DFT results

Within TASK, an In vacancy near the Al₂O₃/As-terminated In₀.₅Ga₀.₅As(001) interface (distance 2.3 Å into In₀.₅Ga₀.₅As from interface 2, As-terminated (001) lower face of In₀.₅Ga₀.₅As meeting Al₂O₃, site coordinated by 4 As) (remark: one site in one model; a metastable level in HSE06; the defect moves or rebonds away from this site; includes a wider rearrangement of the stack; the same calculation in HSE06 missed its lab check) is found to have a transition level above valence band of In0.5Ga0.5As (-1/-2) of 0.21 eV. Within RPBE//rev-vdW-DF2, RhCl(PF₃)₂(a) → RhCl(PF₃)(a) + PF₃(a) on Rh(211) precovered with 7.3 × 10¹⁴ CO/cm² (slab cell with a surface area of 1.78 nm²) is found to have an energy of the transition state relative to the gas-phase reactant of -0.02 eV. Within TASK on r²SCAN+rVV10 geometries, heavily P-doped γ-InSe (R3m), [P] = 1.1×10²¹ cm⁻³ (6.25% of Se sites) (bulk layered crystal, periodic neutral dopants, site beside 3 In (lower half of its layer, along z), undoped r2SCAN+rVV10 lattice, site symmetry 3m, no SOC) (remark: not checked against measurements; another form is close in energy, and other methods may prefer it; the mass is rough, as the band is strongly mixed) is found to have a band velocity relative to the undoped band's (corrected for the array's band folding, at the Fermi surface) of 1.01. Within r²SCAN+rVV10, layered hexagonal phase of GaN containing magnesium at 16.7% and silicon at 16.7% of the cation sites, constrained to stay flat (epitaxially strained to the (0001) plane of the wurtzite phase at 0% biaxial strain, single Ga₃₂Mg₈Si₈N₄₈ SQS) is found to have a volume per cation site of 21.33 Å³, a c/a ratio of 1.554 and a mean in-plane stress (positive if tensile) of -18.4 GPa. Within r2SCAN, GaN:Sn (P6₃mc) with [Sn] = 6.1×10²⁰ cm⁻³ (1.39% of N sites) (periodic charge-neutral doping, pristine r2SCAN lattice constants, SOC not included) (remark: not checked against measurements) is found to have a share of the conduction band edge on Sn of 0.5 % and a spin splitting of the conduction band edge (minority minus majority) of 0.008 eV. The band of the torsion of CH3 bonded to N (4 modes per cell) at the reacting site after the step Hf(NEtMe)4 → Hf(NEtMe)3* + NEtMe* on bare Ge(100), with buckled dimers (p(2×2)) (1.3 nm² cell) was studied in r²SCAN+rVV10 (remark: the product may have lower forms), where its harmonic wavenumber of the band's lowest mode equals 304 cm-1 and its harmonic wavenumber of the band's highest mode equals 362 cm-1. A surface Al atom (bonded to H and 3 O; 0.6 Å above the adsorbate-free surface's top heavy atom) beside the adsorbed product of the step H2 → H* + H* (H2 dissociates at a bond to H) on bare (0001) surface of α-Al₂O₃ (surface concentration Γ = 0.73 nm⁻²) was studied in HSE06 ΔSCF on r²SCAN+rVV10 geometries (remark: its calibration, in a metal, may not carry over; the product may have lower forms), where its core-level Al 2p3/2 binding energy (from the vacuum level of the adsorbate-free surface, calibrated to one measured line) equals 77.99 eV. The titanium–magnesium complex (Ti_Hf–Mg_Hf) in monoclinic HfO₂ (total spin moment of 0 μB in the -2 charge state and 1 μB in the -3 charge state) was studied in r2SCAN (remark: the pair isn't bound at some charges; such values missed their lab check), where its relaxation energy (charge -2, from the geometry of charge -3) equals 0.93 eV, its Huang Rhys factor (charge -2, from the geometry of charge -3) equals 16, its effective phonon energy (charge -2, along the -2/-3 configuration coordinate) equals 50 meV, its relaxation energy (charge -3, from the geometry of charge -2) equals 0.88 eV, its Huang Rhys factor (charge -3, from the geometry of charge -2) equals 16 and its effective phonon energy (charge -3, along the -2/-3 configuration coordinate) equals 48 meV.